Computed values

compound; symmetry; system; method; remark; isotropic ¹⁷O hyperfine coupling a [MHz]; axial ¹⁷O hyperfine coupling b (A∥ = a + 2b) [MHz]; quadrupole coupling eQVzz/h of ¹⁷O [MHz]; net spin on the atom (in its Voronoi cell) [electrons]
monoclinic HfO2; P21/c; Ca on Hf's site next to Ti on Hf's site, charge -1, spin 1/2, about C1 symmetry, nucleus: O with 3 Hf at 2.15 to 2.18 Å and 1 O at 2.16 Å, with the most spin; PBEsol on HSE06 geometries; this charge is never the stable one; -46.9; -77.1; -6.90; 0.488